Crystal, Symmetry, Case, Functional, Remark, Result, lab value
rhombohedral TaCs3SeTe3, R3m, -, PET-OMat-S (machine-learned potential), -, volume 49 Å³ per atom, -
monoclinic RhNiCo2W2, C2, -, r2SCAN+SOC, -, calculated band gap 0.0 eV, -
trigonal Pt2Zr2Se5Te3, P3m1, "(0001) biaxial strain, ε = -2.4%", TASK, -, density of states within about 0.4 eV of the Fermi level 0.209 states/eV per atom, -
beta-GaS, P63/mmc, -, MS1, -, hole mass (harmonic mean over directions) 0.559 m_e, -
monoclinic SnPb3Te4, C2/m, "under biaxial strain of +1% in the (001) plane, other dimensions fixed", HSE06, -, calculated smallest direct gap 0.954 eV, -
trigonal GaInP2, P3m1, -, HSE06, -, calculated band gap 1.5 eV, "Ga0.5In0.5P (alloy, F-43m): band gap = 1.9 eV (298 K, direct, random alloy (disordered Ga/In))"
cubic PtFe2, Fd-3m, collinear uudd ordering, PBEsol, -, mean distance to the nearest neighbour 2.489 Å, -
hexagonal Sn2ZnNiU2, P-6m2, -, PBEsol, -, volume 19 Å³ per atom, -
monoclinic W8Ta2Zr, C2/m, -, PBEsol, without LO-TO splitting, top optical phonon 253 cm⁻¹, -
Al2Si4Se11, P-1, -, r2SCAN+D3(BJ), -, mean electron mass 0.68 electron masses, -
triclinic C26H12S8, P-1, -, rVV10, doubtful: the cell may not be fully relaxed, calculated smallest direct gap 1.395 eV, -
monoclinic CrVP8, C2, -, LDA, -, density of states within about 0.2 eV of the Fermi level 0.336 states/eV per atom, -